DFT results

- chalcopyrite magnesium silicon arsenide, Te-for-Si substitution (Te_Si), 1-in-8 replacement: MACE-MPA-0 (machine-learned potential) substitution energy E_sub 1.7 eV
- IrPTe (space group P21/c), C substituting for P, 1 in 8: PBEsol substitution energy E_sub 4.3 eV
- cobalt sulfarsenide (CoAsS) (space group Pmn21, no. 31), Cl-for-S substitution (Cl_S), 1-in-8 replacement: HSE06 substitution energy E_sub 1.8 eV
- Fe2Bi5O12 (space group P-1, no. 2), Se-for-O substitution (Se_O) (site 3 of 4), 1-in-24 replacement: r2SCAN (remark: not the ground state; doubtful: the cells may differ in a second way, such as a distortion that only some of them made, so their differences needn't come from the stated change) substitution energy E_sub 2.3 eV
- tantalum pentoxide (Ta2O5) (space group Cmmm, no. 65), Sb-for-Ta substitution (Sb_Ta), 1-in-8 replacement: mBEEF (remark: doubtful: it includes the strain energy of another functional's geometry) substitution energy E_sub 5.3 eV
- InGa3Se3S, Fe substituting for Ga (next to 1 In, 1 S and 2 Se) in a sheet, 1 in 12: r2SCAN substitution energy E_sub 1.5 eV
- Ta5Ti3C8 (space group C222, no. 21), Nb-for-Ti substitution (Nb_Ti) (site 2 of 2), 1-in-6 replacement: SCAN+rVV10 (remark: doubtful: it includes the strain energy of another functional's geometry) substitution energy E_sub 1.1 eV
- La3SnO3 (space group C2/m), Bi substituting for Sn, 1 in 4: HSE06 substitution energy E_sub -1.0 eV